Calculations on tetragonal Tl2In2IClBr2 (P4mm) (uniaxial strain ε = -2.4% along [110]) with PET-OMAD-S (machine-learned potential) yield an E_strained − E_unstrained of 1.437 meV per atom and a stress along the uniaxial loading direction (positive for tension) of -0.631 GPa.